Simulation summary

Crystal	Symmetry	Functional	Remark	Mixing enthalpy with respect to P-1 Mo2Se3Te and P-1 Mo2Se3S [meV/atom]
Mo4Se6TeS	P1, no. 1	HISS	doubtful: it includes the strain energy of another functional's geometry	-1.382